- SrRhO3 in Imma: r²SCAN+D3(BJ)-ATM calculated energy gap 0.00 eV
- BaNb2F6 in P-31m: PET-MAD-S 1.6 (machine-learned potential) E_form -3.00 eV atom⁻¹
- cubic CoMgSb in No. 216: HSE (remark: without LO-TO splitting) highest phonon wavenumber at q = 0 (without LO–TO splitting) 266 cm^-1
- tetragonal Cu3GeY in No. 99, with the lattice vectors of YPt3Ge: r²SCAN average nearest-neighbor distance 2.657 Å, d_avg (Cu site to first-shell neighbours) 2.844 Å